Calculations on rhombohedral LaFe2Si(11-20) surface (R3m) (d_slab = 5.9 Å) with r²SCAN+SOC yield a density of states within about 0.2 eV of the Fermi level of 0.728 states/eV per atom, a largest spin moment on one atom of 2.557 μB and a largest orbital moment on one atom, in size of 0.061 μB.
Calculations on orthorhombic CuFe2S3(010) surface (Pnma) (d_slab = 4.8 Å) with r²SCAN yield a density of states within about 0.2 eV of the Fermi level of 0.586 states/eV per atom.
With GGA-PBEsol, we obtain for cubic TiPdCuIn (F-43m) a density of states within about 0.2 eV of the Fermi level of 0.505 states/eV per atom, a mean Fermi velocity of 3.331 10⁵ m/s, a shear modulus (Hill average) of 36.31 GPa, a Young's modulus (Hill average) of 100.8 GPa, an elastic constant C11 of 162.6 GPa and an elastic constant C12 of 143.9 GPa.
With WC, we obtain for PtCu3 (I4/mmm) a density of states within about 0.2 eV of the Fermi level of 0.328 states/eV per atom and a mean Fermi velocity of 7.437 10⁵ m/s.
With HISS, we obtain for the (100) surface of NiAuSn3 (P21/c) (13.1 Å film) (remark: doubtful) a density of states within about 0.2 eV of the Fermi level of 0.333 states/eV per atom.
With GGA-PBEsol, we obtain for Sc4ZrCu5 (P4/mmm) a density of states within about 0.2 eV of the Fermi level of 0.836 states/eV per atom, a shear modulus (Hill average) of 39.65 GPa, a Young's modulus (Hill average) of 105.4 GPa, an elastic constant C11 of 135.3 GPa, an elastic constant C12 of 90.00 GPa and an elastic constant C13 of 81.98 GPa.
With GGA-PBEsol, we obtain for orthorhombic V3C(010) surface (Pnma) (d_slab = 13.1 Å) a density of states within about 0.2 eV of the Fermi level of 0.968 states/eV per atom.
With GGA-PBEsol, we obtain for orthorhombic Nb2W2Mo(010) surface (Fmm2) (d_slab = 9.0 Å) a density of states within about 0.2 eV of the Fermi level of 0.790 states/eV per atom.
Calculations on orthorhombic CaLa2Ni2(110) surface (Cmmm) (d_slab = 12.1 Å) with MS-PBEl yield a density of states within about 0.2 eV of the Fermi level of 1.030 states/eV per atom.
Calculations on monoclinic Y2RhSn (P2_1/m) with r²SCAN yield a density of states within about 0.2 eV of the Fermi level of 0.440 states/eV per atom.
With r²SCAN+D3(BJ)-ATM+SOC, we obtain for monoclinic Sc6Ge2PTe3(010) surface (C2/m) (d_slab = 11.8 Å) a density of states within about 0.2 eV of the Fermi level of 0.383 states/eV per atom.
With AM05, we obtain for the (101) surface of Ba5Mg4In4 (C2/m) (14.1 Å film) a density of states within about 0.2 eV of the Fermi level of 0.842 states/eV per atom.